We ran r²SCAN on PdIrRu (space group P3m1, No. 156) and found that its DOS at EF is 1.04 per eV per atom.

We ran r²SCAN on Sc2RuGe2 (space group C2/m) and found that its DOS at EF is 0.56 per eV per atom.

When ordered In1.75Ga0.25Bi (space group C2/m, No. 12) is calculated with r2SCAN+rVV10, the DOS at EF is 0.42 per eV per atom.

When SnPtCa (space group P-62m, No. 189) is calculated with r²SCAN, the DOS at EF is 0.40 per eV per atom.

We ran r²SCAN on AgPd3Ca2 (space group P63/mmc, No. 194) and found that its DOS at EF is 0.39 per eV per atom.

When InMnHf4 (space group C2/c, No. 15) is calculated with r²SCAN, the DOS at EF is 0.84 per eV per atom.

When Rb2Cs5OCl (space group Cmc21, No. 36) is calculated with r2SCAN+rVV10, the DOS at EF is 0.53 per eV per atom.

We ran r²SCAN on Hf5ZnIn4 (space group P4/mmm) and found that its DOS at EF is 0.58 per eV per atom.